Simulation summary

Task: estimate the r²SCAN on HSE06 geometries result for a defect pair of an Y-on-Zr substitution and an O vacancy in tetragonal ZrSiO4 (zirconium orthosilicate) in I4_1/amd (charge 0, spin 1/2, about Cs symmetry, nucleus: O with 1 Si at 1.63 Å and 2 Zr at 2.13 to 2.32 Å, 3.31 Å from the atom with the most spin, mean of 2 alike) (remark: this charge is never the stable one).
Answer: net spin on the atom (in its Voronoi cell) 0.019 electrons

Task: estimate the r²SCAN on HSE06 geometries result for a defect pair of a F-on-O substitution and an In-on-Sn substitution in rutile stannic oxide in P4_2/mnm (charge +1, spin 1/2, about Cs symmetry, nucleus: Sn with 6 O at 2.00 to 2.17 Å, 2.17 Å from the atom with the most spin).
Answer: net spin on the atom (in its Voronoi cell) -0.007 electrons

Q: What does r²SCAN on HSE06 geometries give for a defect pair of a Si-on-Ga substitution and a Ga vacancy in cubic gallium(III) arsenide (charge -1, spin 1/2, about C1 symmetry, nucleus: Ga with 4 As at 2.46 to 2.49 Å, 5.87 Å from the atom with the most spin)?
A: The net spin on the atom (in its Voronoi cell) is 0.026 electrons.

Q: What does DD-PBE0 on HSE06 geometries give for Cr on Ti's site in anatase TiO2 in I41/amd (charge -1, spin 3/2, about D2d symmetry, nucleus: Ti with 6 O at 1.90 to 2.01 Å, 3.01 Å from the atom with the most spin, mean of 4 alike)?
A: The net spin on the atom (in its Voronoi cell) is 0.010 electrons.

Task: estimate the HSE06 result for a defect pair of a Be-on-Si substitution and a F-on-C substitution in 4H-carborundum in P6_3mc (4H polytype, charge 0, spin 1/2, on the hexagonal site of Si and the quasi-cubic site of C, about C1 symmetry, nucleus: Si with 4 C at 1.84 to 1.91 Å, 3.12 Å from the atom with the most spin) (remark: this charge is never the stable one).
Answer: net spin on the atom (in its Voronoi cell) 0.016 electrons, net s spin on the atom (in its PAW sphere) 0.008 electrons, net p spin on the atom (in its PAW sphere) 0.003 electrons and net d spin on the atom (in its PAW sphere) 0.001 electrons

Q: What does DD-PBE0 on HSE06 geometries give for Bi on Si's site next to Se on Si's site in diamond cubic Si in Fd-3m (charge 0, spin 1/2, about C3v symmetry, nucleus: Si with 4 Si at 2.34 to 2.36 Å, 5.79 Å from the atom with the most spin, mean of 3 alike) (remark: probably depends on the cell's size)?
A: The net spin on the atom (in its Voronoi cell) is 0.006 electrons.

Q: What does r²SCAN on HSE06 geometries give for Al on Hf's site next to Sc on Hf's site in HfZrO4 in Pc (polar orthorhombic phase, Hf and Zr in alternate (001) planes, charge -1, spin 1/2, about C1 symmetry, nucleus: Hf with 7 O at 2.03 to 2.31 Å, 4.81 Å from the atom with the most spin) (remark: this charge is never the stable one)?
A: The net spin on the atom (in its Voronoi cell) is 0.001 electrons.

Q: What does PBEsol on HSE06 geometries give for a defect pair of a C-on-O substitution and a Sn-on-Hf substitution in monoclinic hafnium dioxide (charge -1, spin 1/2, on the O site with 4 Hf at a mean 2.20 Å, about C1 symmetry, nucleus: Hf with 6 O at 2.03 to 2.28 Å and 1 C at 2.24 Å, 2.24 Å from the atom with the most spin) (remark: this charge is never the stable one)?
A: The net spin on the atom (in its Voronoi cell) is 0.035 electrons.

Q: What does r²SCAN on HSE06 geometries give for a defect pair of a Mg-on-Si substitution and an interstitial Li atom in α-quartz silicon dioxide (charge +1, spin 1, about C2 symmetry, nucleus: Si with 4 O at 1.59 to 1.68 Å, 1.68 Å from the atom with the most spin, mean of 2 alike) (remark: the ground state is unsure)?
A: The net spin on the atom (in its Voronoi cell) is -0.015 electrons.

Task: estimate the PBEsol on HSE06 geometries result for a Ru-on-Ga substitution in zinc-blende gallium(III) phosphide in F-43m (charge -1, spin 1, about C3v symmetry, nucleus: P with 4 Ga at 2.36 to 2.38 Å, 5.98 Å from the atom with the most spin, mean of 3 alike) (remark: the ground state is unsure).
Answer: net spin on the atom (in its Voronoi cell) 0.010 electrons

Task: estimate the PBEsol on HSE06 geometries result for a Pd-on-Si substitution in zinc-blende SiGe (an ordered alloy, charge +1, spin 1/2, about C3v symmetry, nucleus: Si with 4 Ge at 2.40 Å, 10.02 Å from the atom with the most spin, mean of 3 alike) (remark: sensitive to the k-mesh).
Answer: net spin on the atom (in its Voronoi cell) 0.009 electrons

Q: What does HSE06 give for a W-on-Ga substitution in α-gallium(III) nitride (charge +2, spin 1/2, about Cs symmetry, nucleus: W with 4 N at 1.91 to 1.94 Å, part of the defect and with the most spin)?
A: The net spin on the atom (in its Voronoi cell) is 0.700 electrons, the net s spin on the atom (in its PAW sphere) is 0.053 electrons, the net p spin on the atom (in its PAW sphere) is 0.001 electrons, the net d spin on the atom (in its PAW sphere) is 0.672 electrons and the net f spin on the atom (in its PAW sphere) is -0.001 electrons.

Task: estimate the DD-PBE0 on HSE06 geometries result for F on O's site next to Ge on Y's site in cubic Y2O3 in Ia-3 (charge -1, spin 1/2, on the Y site with 6 O at a mean 2.28 Å, about C1 symmetry, nucleus: Y with 6 O at 2.28 to 2.32 Å, 3.29 Å from the atom with the most spin).
Answer: net spin on the atom (in its Voronoi cell) 0.051 electrons

Q: What does HSE06 give for a Cu-on-Hf substitution in tetragonal HfSiO4 (hafnium orthosilicate) in I4_1/amd (charge 0, spin 3/2, about Cs symmetry, nucleus: Si with 4 O at 1.57 to 1.67 Å, 3.49 Å from the atom with the most spin) (remark: a lower, rearranged state exists; the ground state is unsure)?
A: The net spin on the atom (in its Voronoi cell) is -0.015 electrons, the net s spin on the atom (in its PAW sphere) is -0.003 electrons, the net p spin on the atom (in its PAW sphere) is -0.010 electrons and the net d spin on the atom (in its PAW sphere) is -0.005 electrons.

Q: What does HSE06 give for a defect pair of a Si-on-B substitution and a B vacancy in c-boron nitride (charge 0, spin 1, about Cs symmetry, nucleus: B with 4 N at 1.51 to 1.58 Å, 4.1 Å from the atom with the most spin, mean of 2 alike)?
A: The net spin on the atom (in its Voronoi cell) is -0.002 electrons, the net s spin on the atom (in its PAW sphere) is -0.003 electrons and the net p spin on the atom (in its PAW sphere) is -0.007 electrons.

Task: estimate the DD-PBE0 on HSE06 geometries result for vanadium (V, which isn't a vacancy) on Ge's site in rutile GeO2 in P42/mnm (charge -1, spin 1, about D2h symmetry, nucleus: V with 6 O at 1.97 Å, part of the defect and with the most spin).
Answer: net spin on the atom (in its Voronoi cell) 1.819 electrons